Computed values

Task: estimate the PBEsol result for SmCoSn (space group P4/nmm).
Answer: volumetric mass density 8.245 g/cm3, mean nearest-neighbour (NN) spacing 2.724 Å, length of lattice vector a 4.405 Å, c-axis lattice parameter 6.807 Å and ⟨d⟩ from the Sn site to its 4 NNs 2.565 Å